Calculated properties

DFT-PBEsol gives the neutral point defect V$_{\mathrm{O}}$ (next to 2 Hf and 1 Zr) in Hf$_{2}$ZrTiO$_{8}$ [Pm] (24 atoms per supercell, pure elements as reference) (remark: doubtful: it includes the strain energy of another functional's geometry) a formation enthalpy of 6.2 eV. PBE+D3(BJ) gives the neutral point defect V$_{\mathrm{Se}}$ (site 2 of 3) in WMoSe$_{3}$Te [P3m1] (24 atoms per supercell, pure elements as reference) a formation enthalpy of 3.5 eV. DFT-PBEsol gives a neutral Au vacancy in AuMn [Pm-3m] (32-atom cell, Au-rich) a formation enthalpy of 1.6 eV. DFT-PBE predicts that the neutral point defect V$_{\mathrm{Ge}}$ (next to 1 Ge and 3 Sn) in SnGe$_{2}$ [P3m1] (Ge-rich case, periodic cell with 24 atoms) has a formation enthalpy of 1.6 eV. DFT-PBEsol predicts that the neutral point defect V$_{\mathrm{B}}$ (7-fold site) in α-B [R-3m] (48 atoms per supercell, pure elements as reference) has a formation enthalpy of 3.3 eV. PET-OMAD-S (machine-learned potential) gives the neutral point defect V$_{\mathrm{Ti}}$ in CsCl-type TiRu (Ti-rich case, periodic cell with 32 atoms) a formation enthalpy of 3.5 eV. SevenNet-l3i5 (machine-learned potential) predicts that the neutral point defect V$_{\mathrm{S}}$ (next to 2 Pt and 1 Sn) in SnPtSSe$_{3}$ [Pm] (24 atoms per supercell, pure elements as reference) (remark: doubtful: it includes the strain energy of another functional's geometry) has a formation enthalpy of 0.9 eV. SevenNet-0 (machine-learned potential) gives the neutral point defect Cu$_{\mathrm{i}}$ in SnSi$_{3}$CGe$_{3}$ [R3m] (32 atoms per supercell, pure elements as reference) a formation enthalpy of 1.4 eV. DFT-r2SCAN gives the neutral point defect V$_{\mathrm{N}}$ in WN [P3m1] (N-rich case, periodic cell with 36 atoms) a formation enthalpy of 1.6 eV. rVV10 gives the neutral point defect V$_{\mathrm{Be}}$ (site 1 of 2) in Be$_{2}$Mn [P6$_{3}$/mmc] (Be-rich case, periodic cell with 36 atoms) (remark: doubtful: it includes the strain energy of another functional's geometry) a formation enthalpy of 2.0 eV. PBE+D3(BJ) predicts that a neutral S-on-Mo antisite in NbMo2TaS8 [P-6m2] (36-atom cell, from the pure elements) has a formation enthalpy of 5.4 eV. DFT (LDA) gives the neutral point defect V$_{\mathrm{O}}$ (next to 1 Si) in Zr$_{2}$GeSiO$_{8}$ [I-4] (24 atoms per supercell, pure elements as reference) a formation enthalpy of 6.4 eV. DFT-PBEsol predicts that the neutral point defect V$_{\mathrm{O}}$ (next to 1 Pb and 2 Ti) in PbTi$_{3}$O$_{8}$ [Cmmm] (24 atoms per supercell, pure elements as reference) has a formation enthalpy of 1.6 eV. DFT-PBEsol predicts that the neutral point defect V$_{\mathrm{Hf}}$ in Hf$_{2}$CO [R-3m] (28 atoms per supercell, pure elements as reference) has a formation enthalpy of 2.5 eV. PBE+D3 gives the neutral point defect Cd$_{\mathrm{Mg}}$ in MgCd$_{3}$Te$_{4}$ [P3m1] (32 atoms per supercell, pure elements as reference) (remark: doubtful: it includes the strain energy of another functional's geometry) a formation enthalpy of 0.8 eV. DFT-PBEsol gives the neutral point defect V$_{\mathrm{Al}}$ (site 5 of 6) in Ti$_{2}$CoAl$_{3}$ [Pmm2] (48 atoms per supercell, pure elements as reference) a formation enthalpy of 2.4 eV. rev-vdW-DF2 gives the neutral point defect V$_{\mathrm{Se}}$ in WMoSe$_{2}$Te$_{2}$ [P-6m2] (-0.75% biaxial strain in the (0001) plane of the ordered structure, 24-atom supercell, referenced to the pure elements) a formation enthalpy of 3.3 eV. TPSS predicts that the neutral point defect V$_{\mathrm{Ge}}$ (next to 4 Si) in Sn$_{2}$GeSi [P3m1] (32 atoms per supercell, pure elements as reference) (remark: doubtful: it includes the strain energy of another functional's geometry) has a formation enthalpy of 1.4 eV. DFT-PBE gives a neutral Sb-on-As antisite in In2AsSb [P3m1] (36-atom cell, from the pure elements) a formation enthalpy of 0.2 eV. DFT-PBEsol gives the neutral point defect V$_{\mathrm{Te}}$ in KLiTe [P4/nmm] (referenced to the elemental phases, 24 atoms per supercell, biaxial ε$_{∥}$ = +1.5% in (001)) a formation enthalpy of 3.9 eV. DFT-r2SCAN predicts that the neutral point defect V$_{\mathrm{Mo}}$ in HfZrWMo$_{3}$ [R3m] (24 atoms per supercell, pure elements as reference) (remark: doubtful: it includes the strain energy of another functional's geometry) has a formation enthalpy of 3.6 eV. DFT-PBEsol predicts that a neutral Se-on-S antisite in Cd2SSe [P3m1] (36-atom cell, from the pure elements) has a formation enthalpy of 0.1 eV. PBE+rVV10L predicts that a neutral Al interstitial in In4GaAlAs6 [P1] (24-atom cell, from the pure elements) (remark: doubtful: it includes the strain energy of another functional's geometry) has a formation enthalpy of 2.0 eV. DFT-PBE gives a neutral Al interstitial in ScAlN2 [R3m] (28-atom cell, from the pure elements) (remark: doubtful: the cell isn't fully relaxed) a formation enthalpy of 3.3 eV. r2SCAN+D3(BJ) gives the neutral point defect V$_{\mathrm{Hf}}$ in Hf$_{3}$SnSe$_{8}$ [P-3m1] (36 atoms per supercell, pure elements as reference) a formation enthalpy of 8.2 eV. SevenNet-0 (machine-learned potential) predicts that the neutral point defect V$_{\mathrm{O}}$ in Y$_{2}$O$_{2}$Se [P-3m1] (30 atoms per supercell, pure elements as reference) has a formation enthalpy of 5.9 eV. SevenNet-0 (machine-learned potential) gives the neutral point defect F$_{\mathrm{i}}$ in MgZnO$_{2}$ [P-6m2] (32 atoms per supercell, pure elements as reference) a formation enthalpy of -1.1 eV. DFT-PBE gives the neutral point defect V$_{\mathrm{N}}$ (site 3 of 3) in Ga$_{2}$Al$_{2}$N$_{3}$P [Cm] (32 atoms per supercell, pure elements as reference) a formation enthalpy of 3.2 eV. SevenNet-0+D3(BJ) (machine-learned potential) predicts that the neutral point defect Ge$_{\mathrm{C}}$ in Ge$_{2}$CO$_{2}$ [I-4m2] (-0.5% biaxial strain in the (001) plane of the ordered structure, 25-atom supercell, referenced to the pure elements) has a formation enthalpy of 0.9 eV. DFT-PBE gives the neutral point defect V$_{\mathrm{Sb}}$ in La$_{5}$Sb$_{3}$ [P6$_{3}$/mcm] (Sb-rich case, periodic cell with 32 atoms) a formation enthalpy of 3.9 eV. DFT-r2SCAN predicts that the neutral point defect V$_{\mathrm{N}}$ (site 3 of 4) in Ge$_{3}$Si$_{3}$N$_{8}$ [Imm2] (28 atoms per supercell, pure elements as reference) (remark: doubtful: it includes the strain energy of another functional's geometry) has a formation enthalpy of 4.7 eV. PBE+D3(BJ) predicts that the neutral point defect V$_{\mathrm{Se}}$ (site 3 of 4) in TaW$_{3}$Se$_{8}$ [Pmm2] (24 atoms per supercell, pure elements as reference) has a formation enthalpy of 2.7 eV.